Computed values

AlAgTeS (space group Cc)
functional: r2SCAN+rVV10
heat of formation: -0.6 eV/atom

UZnBa₂O₆ (space group Fm3̄m)
functional: r²SCAN
heat of formation: -3.0 eV/atom

Al₄MnZnSe₈ (space group P4̄)
functional: r2SCAN+rVV10
heat of formation: -1.0 eV/atom

Tl3BO3 (space group P63/m)
functional: r²SCAN
heat of formation: -1.5 eV/atom

CdO₂H₂ (space group P3̄m1)
functional: r2SCAN+rVV10
heat of formation: -1.2 eV/atom
experimental value: formation enthalpy = -561 kJ/mol (hexagonal, 298 K)

CdCu₂GeTe₃S (space group Cm)
functional: r2SCAN+rVV10
heat of formation: -0.3 eV/atom

AlNiAg₂F₇ (space group Imma)
functional: r2SCAN+U
heat of formation: -2.5 eV/atom

FeTe₆O₁₃ (space group P1̄)
functional: r2SCAN+U
heat of formation: -1.2 eV/atom

CaK₃HP₂O₈ (space group C2/m)
functional: r²SCAN
heat of formation: -2.5 eV/atom

Bi₂C₃O₉ (space group I2₁3)
functional: r²SCAN
heat of formation: -1.4 eV/atom

TiCsCl₃ (space group C2/m)
functional: r2SCAN+U+rVV10
heat of formation: -2.1 eV/atom
experimental value: TiCsCl3 (P63/mmc): formation enthalpy = -245.7 kcal/mol

Ba₂HoB₂O₆Cl (space group P2₁/m)
functional: r²SCAN
heat of formation: -3.2 eV/atom

BiBa₄AsO (space group I4mm)
functional: r2SCAN+rVV10
heat of formation: -1.8 eV/atom

InLaO₃ (space group P6₃/mmc)
functional: r²SCAN
heat of formation: -2.8 eV/atom

Ni₄YP₂ (space group P4₂/mnm)
functional: r²SCAN
heat of formation: -0.9 eV/atom

tetragonal YC₂ (space group I4/mmm)
functional: r²SCAN
heat of formation: -0.4 eV/atom
experimental value: formation enthalpy = -113 kJ/mol, or -0.3904 eV/atom (tetragonal, 298 K)